- Nb2MoB6 (R-3m): GGA-PBE enthalpy of formation -0.6 eV/atom
- hexagonal AlWZrC (P6<sub>3</sub>mc): r2SCAN meta-GGA enthalpy of formation -0.4 eV/atom
- CaBr2 (Fm-3m): revTPSS enthalpy of formation -2.1 eV/atom; vs experiment: CaBr2 (Pnnm): formation enthalpy -682.8 kJ/mol, or -2.359 eV/atom
- trigonal Sn<sub>2</sub>SrSi<sub>2</sub> (P-3m1): r2SCAN meta-GGA enthalpy of formation -0.1 eV/atom
- orthorhombic SiTi<sub>3</sub>N<sub>2</sub> (Amm2): r2SCAN meta-GGA enthalpy of formation -1.1 eV/atom
- tetragonal Al<sub>5</sub>WTaTi (P4/mmm): PET-OMAD-S (machine-learned potential) enthalpy of formation -0.2 eV/atom
- tetragonal ordered HfSi<sub>0.25</sub>Ge<sub>0.75</sub>S (I-42m): DFT-LDA enthalpy of formation -1.3 eV/atom
- rhombohedral ordered Mg<sub>0.5</sub>Hg<sub>0.5</sub>Se<sub>0.5</sub>Te<sub>0.5</sub> (R3m): r2SCAN meta-GGA (remark: doubtful: it includes the strain energy of another functional's geometry) enthalpy of formation -0.7 eV/atom
- cubic ordered RbI<sub>0.25</sub>Br<sub>0.75</sub> (Pm-3m): PET-OMAD-S (machine-learned potential) enthalpy of formation -1.8 eV/atom
- rhombohedral CaCS<sub>3</sub> (R-3c): GGA-PBEsol enthalpy of formation -0.6 eV/atom
- In3NP2 (P3m1): SevenNet-0 (machine-learned potential) enthalpy of formation 0.0 eV/atom
- hexagonal NiRh<sub>3</sub> (P-6m2): GGA-PBEsol enthalpy of formation 0.1 eV/atom